Simulation summary

Task: estimate the HISS result for Sc₃Ir₂Cu (No. 123).
Answer: mean atomic volume 17 A^3/atom

Task: estimate the DFT-PBEsol result for Mg2Ni3In (R-3m).
Answer: mean atomic volume 15 A^3/atom

Task: estimate the DFT (LDA) result for BaTiIrGa (No. 216).
Answer: mean atomic volume 19 A^3/atom

Task: estimate the DFT-PBEsol result for Ba₂AuAs (No. 225).
Answer: mean atomic volume 30 A^3/atom